Simulation summary

atomic H adsorbed on Ni-terminated δ-Ni2Si(100) (axes b < a < c) precovered with 19.1 Si per nm², 1.05 nm² cell; rev-vdW-DF2 (remark: the surface itself rearranges; the layer rearranges into a lower form than its reference; an adsorbed state may be short-lived); shortest H-Si distance (adsorbate H, surface Si) 1.50 Å
atomic H adsorbed on Si-terminated C54-TiSi2(111) precovered with 15.4 F per nm², 1.36 nm² cell; rev-vdW-DF2 (remark: the surface itself rearranges; the layer rearranges into a lower form than its reference; an adsorbed state may be short-lived; the layer has a lower arrangement that the search missed; may include a further rebuilding of the surface); shortest H-Si distance (adsorbate H, surface Si) 1.46 Å